LAK on r2SCAN geometries predicts that an O atom (bonded to 1 Ga and 2 Zn at 1.82 to 2.00 Å) in amorphous GaZnO_x (Ga/Zn = 2/1) (no defects, quench #7) (remark: such values missed their lab check; a learned potential made the glass) has a ¹⁷O NMR quadrupolar coupling parameter C_Q of -3.48 MHz.

DFT-PBEsol gives the band of the in-plane vibration of H bonded to three Rh (the higher in wavenumber of 2 such; one mode per cell) at the reacting site after the step N2H4 → NHNH2* + H* (N2H4 dissociates at a bond to H) on bare rhodium (111) substrate (cell area 1.0 nm²) (remark: such values missed their lab check in r2SCAN+rVV10; the product may have lower forms) an ω_harm of 822 cm^-1.

PBE0-D3(BJ)//ωB97X-D3(BJ) predicts that loss of neutral acac from PtF(acac) by dissociative electron attachment in the gas phase, forming PtF⁻ (acac: acetylacetonato) (remark: not checked against measurements) has a 0 K thermochemical threshold energy of 1.60 eV.

binary-encounter-Bethe (BEB) theory on G0W0 levels//ωB97X-D3(BJ) predicts that gaseous AsCl2(NHMe) (name: dichloro(methylamino)arsine) (remark: not checked against measurements) has an electron-impact TICS at 100 eV of 15.5 Å², an electron-impact TICS at 200 eV of 12.0 Å², an electron-impact TICS at 500 eV of 6.86 Å² and an electron-impact TICS at 1000 eV of 4.11 Å².

PBE0-D3(BJ)//ωB97X-D3(BJ) gives the gas-phase dissociative ionization e⁻ + NbF5(NMe3) → NbF4(NMe3)⁺ + F + 2 e⁻ (remark: not checked against measurements) a 0 K thermochemical threshold energy of 12.03 eV.

r2SCAN+rVV10 predicts that layered hexagonal (held flat) GaN with Mg on 12.5% of the cation sites and W on 4.17% of the cation sites (stress-free, one quasi-random Ga40Mg6W2N48 cell) has an average AIM (Bader) charge of Ga of 1.69 e, an average AIM (Bader) charge of Mg of 1.71 e, an average AIM (Bader) charge of W of 2.52 e and an average AIM (Bader) charge of N of -1.73 e.

HISS gives the nitrogen-vacancy–fluorine complex near the interface of Si3N4-capped polar GaN (depth 1.5 Å in a-Si3N4 from interface 1 with the Ga face (0001) of GaN) (remark: one site in one model; the defect moves or rebonds away from this site; not checked against measurements) a binding energy E_b referenced to an isolated F atom, positive for a bound state, with the defect charge unchanged at +1 of 4.30 eV, a binding energy E_b referenced to an isolated F atom, positive for a bound state, with the defect charge unchanged at 0 of 6.01 eV, a binding energy (BE) relative to gas-phase atomic F (E_F − E_VBM = 0 in GaN, positive means bound) of 6.87 eV, a F binding energy E_b (free-atom reference, positive if bound, E_F at GaN midgap) of 4.96 eV and a F removal energy referenced to the free atom at E_F = E_v + E_g of GaN (positive if bound) of 4.32 eV.

RPBE//r2SCAN+rVV10 gives the reaction Ga* + 3 F* + 3 iPrOH(g) → Ga vacancy + Ga(OiPr)3(g) + 3 HF(g) at a top Ga atom (originally bonded to 5 F) on (01-12) GaF3 at the fivefold site (2.01 nm² surface cell) (remark: r2SCAN+rVV10 missed its lab check on which materials etch) an overall reaction energy per removed atom of 3.28 eV.

LAK on r2SCAN geometries predicts that fluorine-doped anatase TiO2 (I41/amd), 0.781% O-site substitution, 4.6×10²⁰ cm⁻³ (without spin-orbit coupling, periodic arrangement of neutral dopant atoms, undoped bulk r2SCAN cell dimensions) (remark: not checked against measurements) has a number of conduction-band electrons per donor of 1.

RPBE//r2SCAN+rVV10 predicts that the etch step (*N)2SiF2 + HF(g) + H2O(g) → (*N)SiF3 + *NH + H2O(g) (HF breaking the Si-N back bond, with H2O as the proton's relay; once the site has reacted with 1 HF) on a-Si3N4 with 4.3 NH2/nm² and 4.3 NH/nm² (1.16 nm² slab cell, reaction at the Si with starting bonds of 1.59 and 1.61 Å to F and 1.73 and 1.75 Å to N, of which the 1.73 Å one is cleaved) (remark: r2SCAN+rVV10 missed its lab check on barriers; a proton is already shared or passed in the adsorbed state; its edge-sharing tetrahedra may be unusually reactive; one patch of a glass that a learned potential made; one site of one small amorphous model; the surface is metastable, as it has a lower form) has a reaction barrier measured from the adsorbed initial state of 1.58 eV.

RPBE on r2SCAN geometries gives one impact of a neutral 25 eV Ar atom on α-cristobalite SiO2(101) with 4.9 Si-H per nm² (incident along the normal, on a line that passes 0.66 Å from H 0.8 Å above the top and 1.16 Å from Si 0.5 Å below the top, slab at 0 K) (remark: not checked against measurements; an atom too slow to escape was removed all the same; one trajectory, not a mean) a total-energy difference, final state (relaxed slab, departed species at rest) minus initial state (undisturbed slab, free projectile) of 4.05 eV.

r2SCAN on HSE06 geometries predicts that Al_Ga-Be_Ga in hexagonal GaN (charge 0, spin 1/2, about Cs symmetry, nucleus: N with 1 Al at 1.89 Å and 2 Ga at 1.94 Å, with the most spin) has a quadrupolar coupling constant C_Q for nitrogen-14 of 4.33 MHz and a ∫(ρ↑ − ρ↓) dV over the atom's Voronoi cell of 0.735 electrons.

optB88-vdW//rev-vdW-DF2 gives the reaction Ir(C2H4)2(Cp)* → Ir(C2H4)(Cp)* + C2H4* on Ir(211) precovered with 1.6 (Cp) per nm² (1.82 nm² cell) (remark: the same calculation in rev-vdW-DF2 missed its lab check on clean surfaces' barriers; an adsorbate's ring lies on the surface, and has nearly left its metal) an energy barrier for the surface reaction from the adsorbed initial state of 0.56 eV.

DD-PBE0 predicts that F on O's site in amorphous InGaZnO4 (cooled at 3 K/ps) (mean over sites) (remark: a learned potential made the glass; not checked against measurements; some of the neutral vacancies are shallow in r2SCAN, and may ionise in a larger cell) has a Fermi level, counted upwards from the conduction band minimum, at which the ion takes two electrons and parts into a neutral O vacancy and a distant ion (charge +1) of 0.25 eV.

binary-encounter-Bethe (BEB) theory on G0W0 levels//ωB97X-D3(BJ) gives gaseous PtF(acac) (name: (acetylacetonato)fluoroplatinum) (remark: not checked against measurements) an electron-impact TICS at 70 eV of 23.4 Å², an electron-impact TICS at 100 eV of 23.3 Å², an electron-impact TICS at 200 eV of 19.3 Å², an electron-impact TICS at 500 eV of 11.8 Å² and an electron-impact TICS at 1000 eV of 7.24 Å².

rev-vdW-DF2 predicts that an ordered monolayer of the phosphonic acid C10H6F17O3P (R-PO(OH)2 → RPO3H* + H*, R = 1H,1H,2H,2H-perfluorodecyl, H* on a surface anion) on bare tetragonal SrTiO3(001), TiO2-ended (2-molecule cell, 2.2 molecules/nm²) (remark: this kind of calculation missed its lab check; such tilts were far too large) has an average tilt of the tails away from the perpendicular to the surface of 52.5 °.